{"formula": "BiAs3", "sg": "#166", "xc": "r2SCAN+rVV10", "elastic constant (C11) [GPa]": 87.6, "elastic constant (C12) [GPa]": 35.8, "elastic constant (C13) [GPa]": 35.5, "elastic constant (C33) [GPa]": 34.8, "elastic constant (C44) [GPa]": 25.0, "elastic constant (C14) [GPa]": 15.7}